Simulation summary

According to r²SCAN, SrRuGe [P4/nmm, #129] has a formation enthalpy of -0.53 eV/atom.
At the r2SCAN+DMFT at 600 K with a fixed double counting level, Fe₅Ge₂ [C2/m, #12] (double counting: fixed, kelvin: 600) shows a magnetic-ion share of the DMFT DOS at the gap edge where that share is smaller (0 if gapless or if a wide band sets the gap) of 0.00 %.
At the r²SCAN level, Hf₂Ta₂C₃ [R-3m, #166] shows a formation enthalpy of -0.92 eV/atom.
According to r2SCAN+rVV10, Sr₂MgCu₂ [Immm, #71] (remark: the magnetic order is undecided) has a total magnetic moment per atom of 0.06 Bohr magnetons per atom.
According to r²SCAN, Ca3V2O7 [Cmc21] (remark: the magnetic order is undecided) has a total magnetic moment per atom of 0.17 Bohr magnetons per atom.
According to r2SCAN+rVV10, Cu₂MnSiSe₄ [Pmn2₁, #31] has a total magnetic moment per atom of 0.00 Bohr magnetons per atom.
According to PBEsol, a dilute Mn dopant in V₆C₅ [P3₁12, #151] has a solution energy of Mn on the V site of 0.39 eV, a solution energy of Mn on the V site at saturation of 0.59 eV and a misfit volume of substitutional manganese on the vanadium sublattice of -1.0 Å³.
According to r²SCAN, Cu₄SnP₁₀ [R3m, #160] has a total magnetic moment per atom of 0.00 Bohr magnetons per atom.
At the r²SCAN level, Ba₂BiGa₁₁O₂₀ [Cm, #8] shows a shear modulus G of 51 GPa and a Young's modulus of 130 GPa.
According to r²SCAN, a neutral missing Al atom (v_Al) in chalcopyrite AgAlSe₂ [I-42d, #122] (Al-rich) has a formation enthalpy of 4.97 eV.
At the r2SCAN+rVV10 level, HfZr₂N [C222₁, #20] shows a total magnetic moment per atom of 0.00 Bohr magnetons per atom.
According to r²SCAN, the (111) surface of V3Ga2N [P4132] has a surface energy of 1.97 J/m2.
According to r²SCAN, a (211)-oriented Co₄Ni₅ surface [I4/mmm, #139] has a workfunction of 4.50 eV.
According to r²SCAN, a dilute Nb dopant in Fe₃Co₇ [C2/m, #12] has a ΔH_sol(Nb) of 0.58 eV, an E_sol(Nb) at the solubility limit of 0.84 eV and a relaxation volume of the Nb solute of 6.6 Å³.
At the r²SCAN level, a (013)-oriented Mn₂Ni surface [Pnma, #62] shows a surface energy of 1.80 J/m2.
According to HSE06, SrZr2O5 [Pnma] has a computed band gap E_g of 5.73 eV.
According to r²SCAN, interstitial He (Heᵢ) in Ti₃Cu₂ [I4/mmm, #139] has an interstitial helium binding energy of -2.30 eV, a volume occupied by a single inserted He atom of 5.8 Å³ and a ΔM_tot of the cell on adding one He atom of 0.42 μ_B.
According to r²SCAN, a (0001)-oriented TiVO₃ surface [R-3, #148] (slab: large) has a r²SCAN adsorption energy of H of -0.39 eV, a r²SCAN adsorption energy of N of -0.28 eV and a r²SCAN adsorption energy difference ΔE_H* − ΔE_N* of -0.109 eV.
At the HSE06 level, Pb₇Ni₈SnI₈O₄₈ [C2, #5] shows a computed band gap E_g of 1.95 eV.
According to r2SCAN+rVV10, Sc₂InSe [P4/nmm, #129] has a volume per atom of 22.1 Å3/atom.
According to r²SCAN, a (001)-oriented SrPd₂Al₅ surface [Immm, #71] has a workfunction of 3.23 eV.
According to r²SCAN, a (012)-oriented Ni₂Pt₃ surface [P-1, #2] has a workfunction of 5.00 eV.
According to r2SCAN+rVV10, BaC₂O₂N₄·3H₂O [Pnma, #62] has a volume per atom of 10.8 Å3/atom.
At the r2SCAN+rVV10 level, CrSI [Pmmn, #59] shows a formation enthalpy of -0.86 eV/atom.
According to RPBE, a (0001)-oriented ordered In₀.₇₅Al₀.₂₅ surface [R-3m, #166] (remark: relaxed again to a volume 8% larger than its try's) has an adsorption energy of atomic nitrogen at the GGA-RPBE level of 1.87 eV.
At the r²SCAN level, Y₂AuSn [Amm2, #38] shows a total magnetic moment per atom of 0.00 Bohr magnetons per atom.
According to r²SCAN, a (11-20)-oriented Ba₄PtO₆ surface [R-3c, #167] has a surface energy of 0.70 J/m2.
Measurements on Zn0.8Mg0.2O (alloy, wurtzite, P63mc) find an optical gap of 3.75 eV (film, 300 K, nominal composition, Mg fraction 0.1725 by EDX, Tauc plot of absorption). At the HSE06 level, MgZn4O5 [P3m1] shows a computed band gap E_g of 2.72 eV.
According to r2SCAN+rVV10, Zn₃(AsO₄)₂ [P2₁/c, #14] has a total magnetic moment per atom of 0.00 Bohr magnetons per atom.
At the r²SCAN level, SrCu₅Al₇ [Imm2, #44] shows a K_0 of 103 GPa.
According to PBEsol, a (0001)-oriented Co₂AsTe₂ surface [P6₃/mmc, #194] (no spin) has a surface energy of 0.15 J/m2.
At the r²SCAN level, Ti₈Ni₈H [P4/mmm, #123] (no spin) shows a formation enthalpy of -0.34 eV/atom.